Computed values

## cyclo[CCH2CH2CHCHCH2CH2CH] adsorbed on an Al/Cu-terminated θ-CuAl2(101) slab
rev-vdW-DF2 results
adsorbate net charge from Bader charge analysis: -0.72 e
adsorption-induced work function shift Δφ for a surface area of 1.41 nm² per adsorbate: -0.37 eV
upper end of the adsorbate's harmonic vibrational spectrum: 3053 cm^-1

## reaction Ir(MeCp)(cod)* → Ir(MeCp)* + cod* on Ir(211) precovered with 5.5 H per nm², 1.82 nm² cell, cod: 1,5-cyclooctadiene
harmonic transition-state theory on RPBE//rev-vdW-DF2 results
remark: an adsorbate's ring lies on the surface, and has nearly left its metal; the barrier may be far too high, as the path may not begin at the reactant's lowest pose; a lower path may have been missed; may be too fast, as any rise to the separated fragments isn't counted; the reactant is unbound in this method, so this means little
log10 of the forward rate constant in s⁻¹ at 200 °C: 1.5
log10 of the forward rate constant in s⁻¹ at 300 °C: 3.5
log10 of the forward rate constant in s⁻¹ at 400 °C: 4.8

## monoclinic ZrO2 (P21/c), N on O's site next to Sr on Zr's site, charge +2, spin 1/2, on the O site with 3 Zr at a mean 2.09 Å, about C1 symmetry, nucleus: Zr with 7 O at 2.01 to 2.35 Å, 3.15 Å from the atom with the most spin
PBEsol on HSE06 geometries results
remark: the isotropic part lacks core polarization
b(⁹¹Zr) (axial hf coupling, A∥ = a + 2b): -2.72 MHz

## silicon dangling bond with two silicon back bonds and one oxygen back bond near the interface of aluminum-doped HfO2 on SiO2/Si(001), 0.4 Å into the Si from interface 4, the lower (001) face of Si against SiO2, total charge 0, reaction: Si• + H2 → Si-H + H
r2SCAN+rVV10 + transition-state theory with a kT/h prefactor results
remark: one path at one site in one model; the released atom ends up bonded, not free; an end point may not be fully relaxed; more than one step, with one saddle converged; the path dips below its start; the reactants have a lower arrangement; the same calculation in HSE06 missed its lab check
log10 of the ZPE-corrected forward rate constant in s⁻¹ at 125 °C: 5.1
log10 of the ZPE-corrected forward rate constant in s⁻¹ at 400 °C: 8.5

## near-interface interstitial H atom in the Al2O3-on-Al0.25Ga0.75N(0001) stack, 5.0 Å into the Al0.25Ga0.75N from interface 2, the N face, (000-1), of Al0.25Ga0.75N against Al2O3, bonded to 1 N at charge +1, bonded to 2 Al + 1 Ga at charge -1
TASK results
remark: one site in one model; the same calculation in HSE06 missed its lab check
energy of the +1/-1 transition level relative to the valence-band edge of Al0.25Ga0.75N: 2.69 eV

## dissociation of adsorbed MoBr3 into adsorbed MoBr2 and Br on Mo/Si-terminated tetragonal MoSi2(110)
r2SCAN+rVV10//rev-vdW-DF2 results
remark: this method puts whole depositions too far uphill
reaction energy for separately adsorbed reactants and products: 0.09 eV

## clean GaAs(110) with adsorbed N2O, not dissociated, surface concentration 0.74E14 cm-2
r2SCAN+rVV10 results
remark: this method missed its lab check; at best metastable, as a reacted form is lower in r2SCAN+rVV10
adsorbate binding energy E_b (more negative = stronger binding): -0.33 eV

## ring fragment cyclo[C(CHCH2)CCCHCH] adsorbed on the Al-terminated NiAl(100) facet
r2SCAN+rVV10//rev-vdW-DF2 results
remark: the same calculation in rev-vdW-DF2 missed its lab check
formation energy (reference species: CH4(g), H2(g)): 7.32 eV

## otherwise H-covered Ge(001) with a (2×1) reconstruction, reaction CH3* + H* → CH4(g) (recombinative desorption) at facing atoms of two dimer rows (Ge-CH3 and Ge-H), 2.56 nm² slab cell
HSE06-D3(BJ)//r2SCAN+rVV10 results
remark: not checked against measurements
energy change of reaction, final state = separated products: 1.39 eV
energy change of reaction up to the adsorbed products: 1.20 eV
energy needed to release the adsorbed product into the gas phase: 0.19 eV

## HfO2 (Pca21), polar orthorhombic structure, axes b < c < a, in shear on (110) along [001], other stresses relaxed
r²SCAN results
small-strain shear modulus: 99 GPa

## heavily tellurium-doped InN (P63mc, 6.25% of the nitrogen replaced, 2.0×10²¹ dopant atoms/cm³), periodic dopants in the neutral charge state, lattice vectors of the r2SCAN-relaxed undoped host, spin-orbit effects omitted
LAK on r2SCAN geometries results
remark: not checked against measurements
height of the Fermi level above the conduction band bottom in the undoped crystal with the same free-electron density and a uniform neutralising background: 2.031 eV

## bare Au(111) substrate, ordered monolayer of the thiol C11H24OS (R-SH → RS* + ½ H2, R = 11-hydroxyundecyl), areal density 5.49 nm⁻², 2-molecule supercell
rev-vdW-DF2 results
remark: this kind of calculation missed its lab check; without the metal adatoms that real thiolates bind; such changes were mostly too negative; without the herringbone reconstruction
work function change upon coating: -0.90 eV

## hafnon (hafnium silicate), Cu_Si center, each chemical potential set to the energy per atom of the pure element
HSE results
remark: not checked against measurements
energy of defect formation with the Fermi level at the gap centre: 7.92 eV
most stable charge state with the Fermi level at midgap: -2 e
formation energy in the +1 charge state with the Fermi level at the valence band maximum: 10.58 eV
formation energy in the 0 charge state with the Fermi level at the valence band maximum: 11.06 eV
formation energy in the -1 charge state with the Fermi level at the valence band maximum: 12.31 eV
formation energy in the -2 charge state with the Fermi level at the valence band maximum: 15.16 eV

## reaction Rh(C2H4)2(acac)* → Rh(C2H4)2* + acac* on Rh(111) precovered with 7.6 CO per nm², 1.57 nm² cell, acac: acetylacetonate
optB88-vdW//rev-vdW-DF2 results
remark: the same calculation in rev-vdW-DF2 missed its lab check on clean surfaces' barriers; the barrier may be far too high, as the path may not begin at the reactant's lowest pose; DFT didn't follow the whole path
reaction barrier measured from the adsorbed reactant: 1.08 eV
apparent activation energy relative to the gas-phase reactant: -0.78 eV
change in transition-state energy from the clean surface, with both energies relative to the gas: 1.25 eV

## InGaZnO4 (amorphous, surface OH: 6.9 nm⁻²), band of the antisymmetric C-H stretch of CH3 bonded to C (4 modes per cell) at the reacting site after the step O-AlMe(OiPr)* + H2O → O-Al(OH)(OiPr)* + CH4 (earlier: AlMe2(OiPr) monomer binds at O-H and loses Me as CH4), lateral cell size 1.2 nm²
rev-vdW-DF2 results
remark: such values missed their lab check in r2SCAN+rVV10; one small patch, and a learned potential made the glass; the product may have lower forms
intensity-weighted harmonic frequency ΣI_iω_i/ΣI_i: 3008 cm^-1

## Si/h-BN (one atom on a free-standing monolayer with a single B vacancy)
transition-state theory on HSE06-D3(BJ) on r2SCAN+rVV10 geometries results
remark: not checked against measurements; only between two bound sites, not for getting free; leaving the opening costs more; rough, by a factor of ten or more; no tunnelling
decadic logarithm of the rate coefficient in s⁻¹ for surmounting the through-sheet barrier from the landing site at 25 °C: -26.5
decadic logarithm of the rate coefficient in s⁻¹ for surmounting the through-sheet barrier from the landing site at 400 °C: -4.5

## pristine α-Al2O3(0001), surface O atom (bonded to 3 Al, and to Ti of the adsorbate; level with the adsorbate-free surface's top heavy atom; O-Al 1.83 to 2.09 Å, O-adsorbate Ti 1.98 Å; one of 2 alike) beside intact adsorbed TiI4, at a coverage of 0.73/nm²
PBEsol ΔSCF on r2SCAN+rVV10 geometries results
remark: its lab check passed, but had no case like this; partly dissociated, with a bond stretched by over 18%; at best metastable, as a reacted form is lower
E_B(O 1s) (adsorbate-free surface E_vac = 0, calibrated to one experimental line): 536.26 eV
ΔE_B(O 1s) relative to the substrate line: 0.79 eV

## OH-covered a-SiO2 with 4.1 OH sites per nm², reaction O-H* + O-Zr(NEt2)3* → (O)2Zr(NEt2)2* + HNEt2 (later ligand exchange; following O-H* + Zr(NEt2)4 → O-Zr(NEt2)3* + HNEt2; the grafted Zr is bonded to one O of the surface), periodic cell with a 1.45 nm² cross section
rev-vdW-DF2//r2SCAN+rVV10 results
remark: r2SCAN+rVV10 missed its lab check on barriers; may be largely strain; one patch of a glass that a learned potential made
activation energy: 0.08 eV
E_a,rev (from adsorbed products): 0.62 eV
overall kinetic barrier (largest E_later − E_earlier over all pairs of states, counting desorption): 0.44 eV

## ordered Hf0.5Zr0.5O2 (Pc, no. 7), Si_Hf–H_i center, polar orthorhombic phase, Hf and Zr in alternate (001) planes, charge 0, spin 1/2, about C1 symmetry, nucleus: Zr with 7 O at 2.09 to 2.31 Å, 3.3 Å from the atom with the most spin
r2SCAN on HSE06 geometries results
remark: this charge is never the stable one
⁹¹Zr quadrupole coupling constant C_Q: 18.6 MHz
local spin population from Voronoi analysis: 0.005 electrons

## antipolar orthorhombic Pbca ZrO2 with cation fractions of 6.25% aluminum and 3.12% tungsten, zero external stress, random alloy modelled by one Zr29Al2WO64 SQS
r2SCAN+rVV10 results
remark: not checked against measurements
calculated E_g (counting any defect levels): 3.04 eV

## the aqueous cleavage of the Si-O bond of Si(OH)3-OSi(OH)3 (a cluster model of SiO2) by HF, 1 further explicit water, etchant at 1 mol/L, associative path
ωB97M-V/SMD//B3LYP-D4 results
remark: this method missed its lab check
electronic energy of INT3 (adduct) relative to the separated reactants: -21.8 kJ/mol
electronic energy of TS4 (Si–O bond cleavage) relative to the separated reactants: -19.4 kJ/mol
ΔE_el(separated reactants → product complex): -50.0 kJ/mol

## wurtzite gallium nitride, Fe_Ga–Ge_Ga center, charge 0, spin 2, about C1 symmetry, nucleus: Fe with 4 N at 2.02 to 2.10 Å, part of the defect and with the most spin
r2SCAN on HSE06 geometries results
local spin population from Voronoi analysis: 3.549 electrons

## In-Ga-O in the amorphous phase (In:Ga at. ratio 1:1), Ga atom (bonded to 4 O at 1.82 to 1.84 Å), defect-free quenched configuration #6
r2SCAN with semicore states results
remark: such values missed their lab check; a learned potential made the glass
⁷¹Ga QCC (C_Q): 11.9 MHz

## alpha-quartz GeO2 (P3121), Hf on Ge's site next to interstitial H, charge +1, atom: Hf with 4 O at 1.91 to 2.08 Å, part of the defect
HSE06 ΔSCF on r2SCAN geometries results
remark: such values missed their lab check, which had only other elements; the frozen core may make Hf's shifts 10 to 20% too large
Hf 4f core-level shift with respect to Hf_Ge in the 0 charge state: 1.32 eV

## cubic tungsten (Pm-3n, no. 223), A15-type, sheared along [110] on the (001) plane, remaining stresses relaxed to zero
r²SCAN results
remark: the structure may change to another form before the highest stress; past the first instability in r2SCAN
ε_⊥ (normal to the slip plane) at shear strain γ = 45.5%: 1.5 %

## Pca21 ZrO2 with S replacing 6.25% of the anions, uniform P → −P switching, polar ↔ spacer layer conversion, unstressed Zr32O60S4 cell
GGA-PBEsol results
remark: not checked against measurements
ferroelectric switching barrier: 98.1 meV per formula unit
energy of the switched state relative to the initial state, with the dopant sites unchanged: 73.0 meV per formula unit
half of the polarisation reversal 2P_s along the c-axis: 54.8 μC/cm2

## Pbca ZrO2 doped with 3.12% Mg on the cation sublattice, with 1.56% charge-compensating plus 3.12% uncompensated vacancies on the O sublattice, zero external stress, random alloy modelled by one Zr31MgO61 SQS
LDA results
remark: not checked against measurements
ΔE relative to the polar Pca2_1 phase: -10.2 meV per formula unit

## Bi3SbTe6 (R-3m), H on Te's site, an ordered alloy, on the 6c site with 3 Bi neighbours at a mean 3.07 Å, with the pure elements as reservoirs
r2SCAN+rVV10 with HSE06 band edges results
remark: not checked against measurements
energy of defect formation with the Fermi level at the gap centre: 1.90 eV
most stable charge state with the Fermi level at midgap: 1 e

## heavily calcium-doped GaN (P63mc, 2.78% of the gallium replaced, 1.2×10²¹ dopant atoms/cm³), periodic dopants in the neutral charge state, lattice vectors of the r2SCAN-relaxed undoped host, spin-orbit effects omitted
LAK on r2SCAN geometries results
remark: not checked against measurements; its carriers are neither clearly free nor bound
doped-to-pristine valence band velocity ratio with band folding removed, at the level reached by one hole per dopant: 0.91
surviving spectral weight of the unfolded band (VB, at the energy for 1 hole/dopant): 78 %
Ca share of the valence band at the Fermi level for one hole per dopant: 0.7 %
pristine-crystal projected weight of the VB on the substituted atom at the level one hole per dopant would reach: 0.7 %

## bixbyite indium oxide, Ga_In–N_O center, charge +3, spin 1, on the In site with 6 O at a mean 2.19 Å, about C1 symmetry, nucleus: In with 6 O at 2.09 to 2.48 Å, 3.36 Å from the atom with the most spin
DD-PBE0 on HSE06 geometries results
remark: the ground state is unsure; the isotropic part lacks core polarization
Fermi contact hyperfine parameter a of ¹¹⁵In: 2.13 MHz
axial component of the ¹¹⁵In hyperfine tensor, (A∥ − a_iso)/2: 2.81 MHz

## gas-phase dissociative electron attachment e⁻ + SnF(hmds) → Sn(hmds)⁻ + F, hmds: bis(trimethylsilyl)amido
r2SCAN-D4//ωB97X-D3(BJ) results
remark: not checked against measurements
thermochemical threshold at 0 K: 4.06 eV

## gas-phase ligand-exchange reaction TaI5 + GeH4 → TaHI4 + GeH3I
CCSD(T)//ωB97X-D3(BJ) results
remark: not checked against measurements
heat of reaction ΔH at 298 K: 28.4 kJ/mol